Calculated properties

Within WC, InAlNAs in #160 (using the InGaNAs cell parameters) is found to have a theoretical Eg of 0.00 eV. Within GW (G0W0 from PBE), Sn2Ge2SeTe3 in #6 (ε_[100] = -1.5%, uniaxial) is found to have a theoretical Eg of 0.24 eV. Within DFT-r2SCAN, MgSnPbBr6 in #149 (under an applied pressure of 8 GPa) is found to have an atomic volume of 27.1 Å3/atom. CsRbCu2Hf2N4 in #121 ((001) plane strained biaxially by +1.5%) was studied in DFT-PBE, where its atomic volume equals 19.9 Å3/atom.